At the MACE-MPA-0 (machine-learned potential) level, rhombohedral GeTe (-2.4% biaxial strain in the (0001) plane) shows a lowest zone-centre optic mode frequency (negative when imaginary) of 126.2 1/cm.

At the DFT (PBEsol) level, tetragonal MoCSi (I4mm) shows a lowest zone-centre optic mode frequency (negative when imaginary) of 121.8 1/cm.

At the MACE-MPA-0 (machine-learned potential) level, Hf2WTi2N5 (Imm2) shows a lowest zone-centre optic mode frequency (negative when imaginary) of -56.05 1/cm.

According to DFT (PBE), wurtzite InSb (P63mc) (+2.4% biaxial strain in the (11-20) plane) has a lowest zone-centre optic mode frequency (negative when imaginary) of 32.42 1/cm.

At the DFT (PBE) level, YF3 (Pm-3m) (remark: doubtful) shows a lowest zone-centre optic mode frequency (negative when imaginary) of 96.46 1/cm.

At the GFN1-xTB (tight binding) level, Ge3Si (R3m) (-3% biaxial strain in the (10-10) plane) shows a lowest zone-centre optic mode frequency (negative when imaginary) of 49.47 1/cm.

At the Tersoff (force field) level, monoclinic ordered Si0.5Ge0.5 (Cm) (+1.6% biaxial strain in the (010) plane) shows a lowest zone-centre optic mode frequency (negative when imaginary) of 143.3 1/cm.

According to Stillinger-Weber (force field), rhombohedral HgZn4S3Se2 (R3m) has a lowest zone-centre optic mode frequency (negative when imaginary) of 38.61 1/cm.

According to PET-OMat-S (machine-learned potential), Pd4SiGe3 (R3) has a lowest zone-centre optic mode frequency (negative when imaginary) of 63.65 1/cm.

At the MACE-MPA-0 (machine-learned potential) level, orthorhombic Ir3O8 (Cmmm) shows a lowest zone-centre optic mode frequency (negative when imaginary) of -96.52 1/cm.

According to Stillinger-Weber (force field), wurtzite CdSe (P63mc) (+0.5% uniaxial strain along [0001]) has a lowest zone-centre optic mode frequency (negative when imaginary) of 73.67 1/cm.

At the DFT (PBE) level, hexagonal InScS3 (P63/mmc) shows a lowest zone-centre optic mode frequency (negative when imaginary) of 40.84 1/cm.

At the MACE-MPA-0+D3(BJ) (machine-learned potential) level, trigonal CdAl2SnO6 (P-3m1) shows a lowest zone-centre optic mode frequency (negative when imaginary) of 64.05 1/cm.

According to PET-OMat-S (machine-learned potential), rhombohedral ordered Mg0.2Zn0.8Se (R3m) has a lowest zone-centre optic mode frequency (negative when imaginary) of 33.64 1/cm.

According to GFN1-xTB (tight binding), SnSi3CGe3 (Cm) has a lowest zone-centre optic mode frequency (negative when imaginary) of 60.70 1/cm.

According to PET-OMat-S+D3(BJ) (machine-learned potential), monoclinic In3Sb3Se4Te5 (Cm) has a lowest zone-centre optic mode frequency (negative when imaginary) of 38.95 1/cm.